First-principles data

AgCu3Zn4 (P4/mmm), +0.75% uniaxial strain along [001]; r2SCAN (remark: doubtful: the k-mesh, or the interpolation on it, may be too coarse); shortest center-to-vertex distance in the Ag coordination polyhedron 2.672 Å; avg. transverse strain ε_T -0.318 %
Au8Ag3 (C2/m); r2SCAN; shortest center-to-vertex distance in the Ag coordination polyhedron 2.903 Å; maximum distance from Ag to its first-shell neighbors 2.935 Å
Ag3HfF7 (Cm); r2SCAN; shortest center-to-vertex distance in the Ag coordination polyhedron 2.282 Å; maximum distance from Ag to its first-shell neighbors 2.970 Å